Computed values

* Ca₂CuRh₃O₈ (calcium copper rhodium oxide) (Cm, No. 8), absolute temperature 600 K: r²SCAN frequency below which heat is carried (50%) 59 cm-1, frequency below which heat is carried (90%) 186 cm-1
* palladous bromide (C2/c, No. 15), absolute temperature 600 K: r2SCAN+rVV10 frequency below which heat is carried (50%) 70 cm-1, frequency below which heat is carried (90%) 111 cm-1
* Sb1 Sc3 Te3 (I4₁32, No. 214), absolute temperature 600 K: r2SCAN+rVV10 frequency below which heat is carried (50%) 33 cm-1, frequency below which heat is carried (90%) 117 cm-1
* anatase hafnium(IV) oxide (I4₁/amd, No. 141), absolute temperature 300 K: r²SCAN frequency below which heat is carried (50%) 75 cm-1, frequency below which heat is carried (90%) 232 cm-1
* Co1 Cu2 O5 Si1 (C2/m, No. 12), absolute temperature 300 K: r2SCAN+U frequency below which heat is carried (50%) 50 cm-1, frequency below which heat is carried (90%) 171 cm-1
* Cd2TeSe (I-42d), at 300 K: r2SCAN+rVV10 frequency below which heat is carried (50%) 21 cm-1, frequency below which heat is carried (90%) 57 cm-1
* GdTa7O19 (P-6c2), at 300 K: r²SCAN frequency below which heat is carried (50%) 37 cm-1, frequency below which heat is carried (90%) 169 cm-1
* Cd₄BeSe₅ (cadmium beryllium selenide) (I4̄, No. 82), absolute temperature 300 K: r2SCAN+rVV10 frequency below which heat is carried (50%) 23 cm-1, frequency below which heat is carried (90%) 51 cm-1
* yttrium oxytungstate (P4₂/mnm, No. 136), absolute temperature 600 K: r²SCAN frequency below which heat is carried (50%) 65 cm-1, frequency below which heat is carried (90%) 208 cm-1
* Ba₂SrCaS₄ (barium strontium calcium sulfide) (P2/m, No. 10), absolute temperature 600 K: r2SCAN+rVV10 frequency below which heat is carried (50%) 40 cm-1, frequency below which heat is carried (90%) 104 cm-1
* K₂Sm₂IrO₇ (potassium samarium iridium oxide) (R3̄c, No. 167), absolute temperature 300 K: r²SCAN frequency below which heat is carried (50%) 46 cm-1, frequency below which heat is carried (90%) 113 cm-1
* Sr3BN3 (P4/mmm), at 600 K: r²SCAN frequency below which heat is carried (50%) 75 cm-1, frequency below which heat is carried (90%) 255 cm-1
* Cd2 Ge1 P4 Sn1 (I4̄, No. 82), absolute temperature 300 K: r²SCAN frequency below which heat is carried (50%) 39 cm-1, frequency below which heat is carried (90%) 75 cm-1
* Li2ZnGeO4 (Pc), at 600 K: r²SCAN frequency below which heat is carried (50%) 64 cm-1, frequency below which heat is carried (90%) 128 cm-1
* ordered In₀.₇₅Ga₀.₂₅N (Cm, No. 8), absolute temperature 600 K: r²SCAN frequency below which heat is carried (50%) 74 cm-1, frequency below which heat is carried (90%) 157 cm-1
* Hf₅Ge₄ (hafnium germanide) (Pnma, No. 62), absolute temperature 300 K: r²SCAN frequency below which heat is carried (50%) 45 cm-1, frequency below which heat is carried (90%) 91 cm-1
* La2InGaO6 (P21/c), at 600 K: r²SCAN frequency below which heat is carried (50%) 57 cm-1, frequency below which heat is carried (90%) 228 cm-1
* ScInIrO₆ (scandium indium iridium oxide) (P3̄1c, No. 163), absolute temperature 300 K: r²SCAN frequency below which heat is carried (50%) 65 cm-1, frequency below which heat is carried (90%) 142 cm-1
* spinel cadmium selenochromite (Fd3̄m, No. 227), absolute temperature 600 K: r²SCAN frequency below which heat is carried (50%) 39 cm-1, frequency below which heat is carried (90%) 108 cm-1
* SrCrAsO6 (P312), at 300 K: r2SCAN+U frequency below which heat is carried (50%) 65 cm-1, frequency below which heat is carried (90%) 187 cm-1
* BaIn₂Se₄ (barium indium selenide) (I422, No. 97), absolute temperature 600 K: r2SCAN+rVV10 frequency below which heat is carried (50%) 37 cm-1, frequency below which heat is carried (90%) 86 cm-1
* CuFe2InSe4 (I-42m), at 300 K: r²SCAN frequency below which heat is carried (50%) 33 cm-1, frequency below which heat is carried (90%) 78 cm-1
* K₃Ca₂UTe₆ (potassium calcium uranium telluride) (C2/m, No. 12), absolute temperature 300 K: r2SCAN+rVV10 frequency below which heat is carried (50%) 36 cm-1, frequency below which heat is carried (90%) 72 cm-1
* Ba2 F4 Mo1 O3 (Cc, No. 9), absolute temperature 300 K: r²SCAN frequency below which heat is carried (50%) 42 cm-1, frequency below which heat is carried (90%) 674 cm-1
* ditantalum pentoxide (Cm, No. 8), absolute temperature 300 K: r²SCAN frequency below which heat is carried (50%) 56 cm-1, frequency below which heat is carried (90%) 257 cm-1
* CaHf(BO3)2 (R-3), at 600 K: r²SCAN frequency below which heat is carried (50%) 63 cm-1, frequency below which heat is carried (90%) 226 cm-1
* Ga5 P3 S1 Te2 (Pmm2, No. 25), absolute temperature 300 K: r²SCAN frequency below which heat is carried (50%) 48 cm-1, frequency below which heat is carried (90%) 100 cm-1
* As1 Ge1 S1 (Pnna, No. 52), absolute temperature 600 K: r2SCAN+rVV10 frequency below which heat is carried (50%) 36 cm-1, frequency below which heat is carried (90%) 85 cm-1
* Cl6 Eu4 O1 (P6₃mc, No. 186), absolute temperature 300 K: r2SCAN+rVV10 frequency below which heat is carried (50%) 26 cm-1, frequency below which heat is carried (90%) 80 cm-1
* Bi1 In1 O6 Te1 (P3̄1c, No. 163), absolute temperature 300 K: r²SCAN frequency below which heat is carried (50%) 55 cm-1, frequency below which heat is carried (90%) 254 cm-1
* ordered ZnSe₀.₅S₀.₅ (R3m, No. 160), absolute temperature 300 K: r²SCAN frequency below which heat is carried (50%) 43 cm-1, frequency below which heat is carried (90%) 90 cm-1
* O3 S1 Zn4 (I4̄2m, No. 121), absolute temperature 300 K: r²SCAN frequency below which heat is carried (50%) 56 cm-1, frequency below which heat is carried (90%) 138 cm-1